Formula	Space group	System	Theory	Remark	Result
amorphous In-Ga-Zn-O (In:Ga:Zn = 1:4:1)	-	O atom (neighbours Ga at 1.87 Å (which has 4 O), Ga at 1.89 Å (5 O), Ga at 2.14 Å (6 O)), pristine structure from quench run 6	LAK ΔSCF on r2SCAN geometries	not checked against measurements; a learned potential made the glass	XPS chemical shift ΔEb of the O 1s level relative to its mean in the defect-free film -0.47 eV
elementary step Ni(CH2CHCH2)2* → Ni(CH2CHCH2)* + CH2CHCH2* over the Ni/Si termination of NiSi(111) after deposition of 7.8 Ni atoms per nm²	-	slab area 1.16 × 10⁻¹⁴ cm² per cell	rev-vdW-DF2	the barrier may be far too high, as the path may not begin at the reactant's lowest pose	Ni-C bond length in the transition state (breaking bond) 2.24 Å; TS imaginary mode frequency with a frozen slab (absolute value) 73 1/cm; net Bader charge on the adsorbate in the activated complex -0.65 e; zero-point energy correction to the forward activation energy -0.06 eV
amorphous In-Ga-Zn-O (In:Ga:Zn = 10:1:1)	-	Ga atom (bonded to 4 O; 3.90 Å from the defect) at an O vacancy (charge +2; the missing O was bonded to 2 In and 1 Zn; nearest metals In at 2.4 Å, Zn at 2.5 Å, In at 2.6 Å, In at 3.3 Å and In at 3.6 Å)	r2SCAN	not checked against measurements; a learned potential made the glass; the structure isn't a minimum in HSE06; includes a lasting rearrangement of the glass; without the cell's charged background, about 0.2 eV higher per unit of positive charge; with the core hole its sign may differ	initial-state Ga 1s core-level binding energy shift relative to the Ga average in the defect-free film -0.21 eV; initial-state chemical shift of the Ga 1s XPS binding energy from the same atom's defect-free value 0.10 eV
O-site Cl in amorphous Ga-Zn mixed oxide ([Ga]:[Zn] = 1:2)	-	oxygen position formerly bound to gallium (1.85 Å) and zinc (2.01, 2.01, 2.10 Å), electron chemical potential at the CBM, atomic references ½Cl2 and ½O2	HSE06	a learned potential made the glass; not checked against measurements; one site in one model; may include the glass's own relaxation; the ion has left its site, so it's more like an interstitial near a neutral vacancy	charged-state formation energy (q = -1) 2.10 eV
am-Ga2O3	-	O atom (bonded to 3 Ga; 2.38 Å from the defect) at an O vacancy with one H 2.1 Å away (charge -1; as H on metal; the missing O was bonded to 3 Ga; the metals nearest to the vacant site are Ga at 1.4 Å, Ga at 1.6 Å, Ga at 2.2 Å, Ga at 3.2 Å and Ga at 3.6 Å)	HSE06 on r2SCAN geometries	such values missed their lab check; a learned potential made the glass; metals trap two of the electrons	C_Q(¹⁷O) 4.88 MHz
Nb(CH3)3Cl2* → Nb(CH3)2Cl2* + CH3* on Si-terminated NbSi2(10-12) with 6.5 CH3 nm⁻² preadsorbed	-	slab area 1.53 × 10⁻¹⁴ cm² per cell	RPBE//rev-vdW-DF2	the barrier may be far too high, as the path may not begin at the reactant's lowest pose; the saddle has no imaginary mode on a rigid slab; the surface itself rearranges; the layer rearranges into a higher form than its reference, and a lower one may exist; may include a further rebuilding of the surface; it binds differently on the clean surface	ETS(covered) − ETS(clean), both relative to the gas phase 3.50 eV
OH-terminated α-cristobalite SiO2(101) bearing 4.9 single Si–OH groups per square nanometer	-	O atom (in FeHO; bonded to H and Fe; accepting an H bond from O) of the adsorbed product of the step O-Fe(C5H5)* + H2O → O-Fe(OH)* + CpH (earlier: FeCp2 binds at O-H and loses Cp as CpH), adsorption density 0.61 nm⁻²	r2SCAN ΔSCF on r2SCAN+rVV10 geometries	not checked against measurements; the product may have lower forms	O 1s CLS relative to O coordinated to 2 H in an isolated H2O molecule -2.79 eV; O 1s XPS shift due to initial-state effects, relative to O with 2 bonded H neighbors in H2O vapor -0.29 eV; screening contribution to the O 1s binding energy shift with respect to O bound to 2 H atoms in gaseous H2O -2.50 eV
a-InGaO (In:Ga = 1:2)	-	O atom (neighbours Ga at 1.81 Å (which has 5 O), Ga at 1.87 Å (5 O), In at 2.05 Å (7 O)), no defects, quench #1, broadening = 1 eV, energy calibrated to expt. ZnO peak	r2SCAN with half a core hole	not checked against measurements; a learned potential made the glass	absolute height of the 1st of 3 peaks in the oxygen K-edge absorption spectrum 1.05 Mb; O K-edge XAS intensity at the top of peak 2 of 3 (as a cross section) 0.98 Mb; absolute height of the 3rd of 3 oxygen K-edge absorption peaks 0.85 Mb
Ni2Al3	P-3m1	interstitial Cl, most stable site, Cl next to 4 Al, host Ni displaced off the lattice sites	r2SCAN	rough, from a coarse k-mesh	trace of the relaxation volume tensor 15.6 Å³
substitutionally Ti-doped Zn2SnO4 (P4122) (25% of Sn sites, 3.1×10²¹ cm⁻³)	-	periodically doped with neutral impurities, r2SCAN cell parameters from before doping	r2SCAN	not checked against measurements	average relative change in lattice parameter for an unconstrained cell -0.524 %; c-axis strain εc for an unconstrained cell -0.654 %; basal-plane strain upon cell relaxation -0.459 %; dopant-induced linear strain normalized to dopant density -1.70 Å³; calculated energy gap change attributable purely to doping-induced lattice strain 0.069 eV
NH3 on Ir(111) with 2.9 preadsorbed CH2CHCH2 per nm²	-	slab area 1.03 × 10⁻¹⁴ cm² per cell	r2SCAN+rVV10//rev-vdW-DF2	the same calculation in rev-vdW-DF2 missed its lab check on clean surfaces	ΔE_ads (negative for stable adsorption) -0.94 eV; change in adsorption energy relative to the clean surface (positive = weaker binding) 0.54 eV
gas-phase silylation reaction PtCl2(CO)2 + Si2Cl6 → Pt(SiCl3)Cl(CO)2 + SiCl4	-	-	ωB97X-D3(BJ)	-	singlet TS entropy relative to isolated reactants (T = 298 K, p = 1 bar) -200.4 J/(mol K); ΔZPVE from the separated reactants to the singlet TS 1.1 kJ mol⁻¹